RhNbSi (No. 216)
functional: DFT-r2SCAN
crystal density: 7.332 g cm⁻³
mean nearest-neighbour (NN) spacing: 2.544 Å
lattice parameter a: 5.875 Å
⟨d⟩ from the Rh site to its 8 NNs: 2.544 Å

ordered Cs<sub>0.5</sub>Rb<sub>0.5</sub>Te (No. 26)
functional: DFT-r2SCAN
crystal density: 4.526 g cm⁻³
mean nearest-neighbour (NN) spacing: 3.276 Å
lattice parameter a: 4.986 Å
cell parameter along the b axis: 6.108 Å
c-axis length: 11.41 Å
average distance from Cs to its 11 nearest neighbors: 3.933 Å

LuAg<sub>3</sub>Br<sub>6</sub> (No. 146)
functional: DFT-r2SCAN
crystal density: 5.750 g cm⁻³
mean nearest-neighbour (NN) spacing: 2.773 Å
lattice parameter a: 7.111 Å
c-axis length: 19.35 Å
⟨d⟩ from the Ag site to its 6 NNs: 2.892 Å

SnSrSSe (No. 123)
functional: DFT-HSE06
crystal density: 4.758 g cm⁻³
mean nearest-neighbour (NN) spacing: 3.007 Å
lattice parameter a: 4.292 Å
c-axis length: 6.013 Å
⟨d⟩ from the Sn site to its 6 NNs: 3.025 Å

Ir<sub>4</sub>SbAs<sub>3</sub>Te<sub>4</sub> (No. 8)
functional: DFT-PBEsol
crystal density: 10.74 g cm⁻³
mean nearest-neighbour (NN) spacing: 2.535 Å
lattice parameter a: 10.17 Å
cell parameter along the b axis: 7.924 Å
c-axis length: 7.993 Å
interaxial angle β in the conventional cell: 128.7 degrees

ordered Hf<sub>0.5</sub>Zr<sub>0.5</sub>Rh<sub>3</sub> (No. 123)
functional: DFT-r2SCAN
crystal density: 12.21 g cm⁻³
mean nearest-neighbour (NN) spacing: 2.763 Å
lattice parameter a: 5.545 Å
c-axis length: 3.926 Å
⟨d⟩ from the Zr site to its 12 NNs: 2.779 Å

ordered ZnSe<sub>0.25</sub>Te<sub>0.75</sub> (No. 65)
functional: DFT-r2SCAN
crystal density: 6.723 g cm⁻³
mean nearest-neighbour (NN) spacing: 2.777 Å
lattice parameter a: 8.045 Å
cell parameter along the b axis: 11.26 Å
c-axis length: 3.943 Å
⟨d⟩ from the Zn site to its 6 NNs: 2.817 Å

Al<sub>3</sub>NiPtPdZr<sub>3</sub> (No. 174)
functional: DFT-r2SCAN
crystal density: 7.715 g cm⁻³
mean nearest-neighbour (NN) spacing: 2.637 Å
lattice parameter a: 7.067 Å
c-axis length: 3.557 Å
⟨d⟩ from the Pd site to its 9 NNs: 2.780 Å

ScIn<sub>2</sub>BiTe<sub>6</sub> (No. 8)
functional: r²SCAN+D3(BJ)
crystal density: 6.409 g cm⁻³
mean nearest-neighbour (NN) spacing: 2.905 Å
lattice parameter a: 20.85 Å
cell parameter along the b axis: 4.227 Å
c-axis length: 7.434 Å
interaxial angle β in the conventional cell: 98.84 degrees

In<sub>3</sub>CdBa (No. 119)
functional: DFT-PBEsol
crystal density: 6.965 g cm⁻³
mean nearest-neighbour (NN) spacing: 3.030 Å
lattice parameter a: 4.813 Å
c-axis length: 12.23 Å
⟨d⟩ from the Cd site to its 4 NNs: 2.918 Å

ScAlPAs (Cm)
functional: DFT-HSE06
crystal density: 3.031 g cm⁻³
mean nearest-neighbour (NN) spacing: 2.448 Å
lattice parameter a: 13.52 Å
cell parameter along the b axis: 4.035 Å
c-axis length: 7.235 Å
interaxial angle β in the conventional cell: 99.16 degrees

GaPdBaSi<sub>2</sub> (No. 107)
functional: DFT-r2SCAN
crystal density: 5.924 g cm⁻³
mean nearest-neighbour (NN) spacing: 2.674 Å
lattice parameter a: 4.438 Å
c-axis length: 10.52 Å
⟨d⟩ from the Ga site to its 5 NNs: 2.678 Å

Pd<sub>2</sub>HfTe<sub>6</sub> (No. 148)
functional: DFT-PBEsol
crystal density: 8.193 g cm⁻³
mean nearest-neighbour (NN) spacing: 2.728 Å
lattice parameter a: 6.843 Å
c-axis length: 17.35 Å
average distance from Pd to its 6 nearest neighbors: 2.721 Å
average distance from Hf to its 6 nearest neighbors: 2.848 Å

BaSrSeSO8 (P3m1)
functional: DFT-r2SCAN
crystal density: 3.604 g cm⁻³
mean nearest-neighbour (NN) spacing: 1.740 Å
lattice parameter a: 5.542 Å
c-axis length: 8.037 Å
average distance from S to its 4 nearest neighbors: 1.482 Å
average distance from Se to its 4 nearest neighbors: 1.640 Å

SnZrSr<sub>2</sub>O<sub>6</sub> (No. 6)
functional: DFT-r2SCAN
crystal density: 4.332 g cm⁻³
mean nearest-neighbour (NN) spacing: 2.064 Å
lattice parameter a: 6.094 Å
cell parameter along the b axis: 3.923 Å
c-axis length: 8.222 Å
interaxial angle β in the conventional cell: 110.2 degrees

GaSbO<sub>4</sub> (No. 13)
functional: DFT-HSE06
crystal density: 6.715 g cm⁻³
mean nearest-neighbour (NN) spacing: 1.952 Å
lattice parameter a: 4.541 Å
cell parameter along the b axis: 5.551 Å
c-axis length: 5.013 Å
interaxial angle β in the conventional cell: 90.83 degrees
expt.: GaSbO4 (rutile, P42/mnm): density 6.54 g/cm³

Al<sub>3</sub>InN<sub>3</sub>P (No. 38)
functional: DFT-PBEsol
crystal density: 4.079 g cm⁻³
mean nearest-neighbour (NN) spacing: 2.026 Å
lattice parameter a: 3.289 Å
cell parameter along the b axis: 6.989 Å
c-axis length: 9.520 Å
⟨d⟩ from the In site to its 4 NNs: 2.251 Å

PtSnMo<sub>6</sub> (No. 200)
functional: DFT-r2SCAN
crystal density: 11.52 g cm⁻³
mean nearest-neighbour (NN) spacing: 2.591 Å
lattice parameter a: 5.042 Å
average distance from Sn to its 12 nearest neighbors: 2.820 Å
average distance from Pt to its 12 nearest neighbors: 2.817 Å

SnCeMg (No. 139)
functional: DFT-PBEsol
crystal density: 5.964 g cm⁻³
mean nearest-neighbour (NN) spacing: 3.110 Å
lattice parameter a: 4.426 Å
c-axis length: 16.10 Å
⟨d⟩ from the Ce site to its 9 NNs: 3.323 Å

Mg2SiTeSe3 (Cm)
functional: DFT-r2SCAN
crystal density: 3.619 g cm⁻³
mean nearest-neighbour (NN) spacing: 2.400 Å
lattice parameter a: 8.830 Å
cell parameter along the b axis: 8.990 Å
c-axis length: 6.634 Å
interaxial angle β in the conventional cell: 129.8 degrees

Rb2TlInTe2 (Pm)
functional: DFT-r2SCAN
crystal density: 4.874 g cm⁻³
mean nearest-neighbour (NN) spacing: 3.268 Å
lattice parameter a: 6.443 Å
cell parameter along the b axis: 4.774 Å
c-axis length: 16.51 Å
interaxial angle β in the conventional cell: 90.02 degrees

CoY<sub>2</sub>Ge<sub>3</sub> (No. 8)
functional: DFT-r2SCAN
crystal density: 6.577 g cm⁻³
mean nearest-neighbour (NN) spacing: 2.528 Å
lattice parameter a: 10.50 Å
cell parameter along the b axis: 4.155 Å
c-axis length: 6.957 Å
interaxial angle β in the conventional cell: 130.8 degrees

ReB<sub>2</sub> (No. 194)
functional: DFT-r2SCAN
crystal density: 12.95 g cm⁻³
mean nearest-neighbour (NN) spacing: 1.899 Å
lattice parameter a: 2.970 Å
c-axis length: 13.95 Å
⟨d⟩ from the Re site to its 10 NNs: 2.332 Å
expt.: ReB2 (hexagonal, P63/mmc): density 12.68 g/cm³ (theoretical density from lattice)

LuKO<sub>2</sub> (No. 194)
functional: DFT-r2SCAN
crystal density: 6.677 g cm⁻³
mean nearest-neighbour (NN) spacing: 2.386 Å
lattice parameter a: 3.377 Å
c-axis length: 12.39 Å
⟨d⟩ from the K site to its 6 NNs: 2.760 Å